Computed values

formula & space group & theory & net magnetization [μ_B/atom] \\
\hline
Pd8Pt3Au & P-1 & DFT-r2SCAN & 0.36 \\
Cs2CdCrCl6 & I4/mmm & r²SCAN+U+rVV10 & 0.40 \\
CuSe2O5 & P21/c & DFT-r2SCAN & 0.00 \\
Al3NiCo2 & P4/mmm & DFT-r2SCAN & 0.00 \\
PdEuTeO6 & P312 & DFT-r2SCAN & 0.78 \\
CoNaHP2O7 & P1 & r²SCAN+U & 0.00 \\
Mn6CrGe6 & P6/mmm & DFT-r2SCAN & 0.76 \\
KTiS2 & R3m & DFT-r2SCAN & 0.25 \\
FeMo2V3 & P4/mmm & DFT-r2SCAN & 0.00 \\
BiTi8 & I4/mmm & DFT-r2SCAN & 0.00 \\
Au2Pd8Cr & C2/m & DFT-r2SCAN & 0.24 \\
TiNa6I8 & R-3m & r²SCAN+U+rVV10 & 0.13 \\
PdBiBa2O6 & C2/m & DFT-r2SCAN & 0.00 \\
TlHg2TcF6 & P21/m & r²SCAN+rVV10 & 0.00 \\
VZrCrO6 & P42nm & r²SCAN+U & 0.33 \\
IrRh2CoO8 & P2/m & r²SCAN+U & 0.04 \\